DFT results

Within GGA-PBE, VCsAs2Te7 [C2, #5] is found to have an E_f of -0.2 eV per atom.